According to GGA-PBEsol, hexagonal ZnSe (10-10) (6.9 Å thick layer) has a mean distance to the closest neighbouring atom of 2.369 Å, a geometric slab thickness excluding atomic radii of 5.037 Å and a shortest interatomic contact of 2.329 Å.

According to GGA-PBEsol, the (11-20) face of hexagonal MgY2C2 (magnesium yttrium carbide) (P-6m2) (3.7 Å thick layer) has a mean distance to the closest neighbouring atom of 2.361 Å, a geometric slab thickness excluding atomic radii of 3.076 Å and a shortest interatomic contact of 2.232 Å.

At the GGA-PBE level, the (010) surface of Ga2AlN3 (Imm2) (9.5 Å film) shows a mean distance to the closest neighbouring atom of 1.897 Å, a geometric slab thickness excluding atomic radii of 7.903 Å and a shortest interatomic contact of 1.854 Å.

At the GGA-PBEsol level, trigonal intermetallic Co2Ni (0001) (P-3m1) (6.0 Å thick layer) shows a mean distance to the closest neighbouring atom of 2.433 Å, a geometric slab thickness excluding atomic radii of 3.964 Å and a shortest interatomic contact of 2.433 Å.

According to r²SCAN, orthorhombic ordered Ge0.5Si0.5O2 (100) (Cmmm) (15.3 Å thick layer) has a mean distance to the closest neighbouring atom of 1.775 Å, a geometric slab thickness excluding atomic radii of 14.66 Å and a shortest interatomic contact of 1.681 Å.

At the r²SCAN+D3(BJ) level, a two-dimensional (2D) nanosheet of monoclinic ordered PtS0.25Se1.75 (Pm) (2-layer-thick film) shows a mean distance to the closest neighbouring atom of 2.471 Å, an out-of-plane distance between the outermost atoms of 8.070 Å and a mean spacing of neighbouring layers of 5.395 Å.

At the GGA-PBEsol level, the (110) surface of Cd2SSe (P4/mmm) (11.1 Å film) shows a mean distance to the closest neighbouring atom of 2.687 Å, a geometric slab thickness excluding atomic radii of 8.752 Å and a shortest interatomic contact of 2.594 Å.

At the GGA-PBE level, the (110) surface of Ru3Ni (Cmc21) (4.5 Å film) shows a mean distance to the closest neighbouring atom of 2.458 Å, a geometric slab thickness excluding atomic radii of 3.008 Å and a shortest interatomic contact of 2.427 Å.

At the DFT-LDA level, the (010) face of orthorhombic TaFeP (tantalum iron phosphide) (Pnma) (3.5 Å thick layer) (remark: doubtful) shows a mean distance to the closest neighbouring atom of 2.300 Å, a geometric slab thickness excluding atomic radii of 2.405 Å and a shortest interatomic contact of 2.265 Å.

According to rev-vdW-DF2, a sheet of TlI (Cmcm) (4 layers) has a mean distance to the closest neighbouring atom of 3.331 Å, an out-of-plane distance between the outermost atoms of 23.11 Å and a mean spacing of neighbouring layers of 6.503 Å.

At the GGA-PBE level, beta-MoGe2 (101) (6.2 Å thick layer) shows a mean distance to the closest neighbouring atom of 2.650 Å, a geometric slab thickness excluding atomic radii of 4.994 Å and a shortest interatomic contact of 2.636 Å.

According to r²SCAN, corundum-type In2O3 (0001) (7.3 Å thick layer) has a mean distance to the closest neighbouring atom of 2.067 Å, a geometric slab thickness excluding atomic radii of 4.949 Å and a shortest interatomic contact of 1.990 Å.

At the PBE+D3(BJ) level, a sheet of Bi3SbTe6 (Pm) (3 layers) shows a mean distance to the closest neighbouring atom of 3.062 Å, an out-of-plane distance between the outermost atoms of 27.75 Å and a mean spacing of neighbouring layers of 10.12 Å.

According to GGA-PBE, the (100) surface of NbReSi4 (C2/m) (15.9 Å film) has a mean distance to the closest neighbouring atom of 2.549 Å, a geometric slab thickness excluding atomic radii of 14.83 Å and a shortest interatomic contact of 2.407 Å.

At the GGA-PBEsol level, a (001)-oriented film of intermetallic Cu3Al2 (approx. thickness: 8 Å, orientation: {210} (parent cubic basis), substitution: Sn for outermost Al) shows a mean distance to the closest neighbouring atom of 2.452 Å, an out-of-plane distance between the outermost atoms of 7.810 Å and a nearest-neighbor distance between a substituted site and the rest of the film of 2.440 Å.

According to GGA-PBEsol, a (010)-oriented film of ordered NbAs1.5P0.5 (approximately 8 Å thick, indexed in the ordered unit cell, with Si on the outermost As sites) has a mean distance to the closest neighbouring atom of 2.502 Å and an out-of-plane distance between the outermost atoms of 7.077 Å.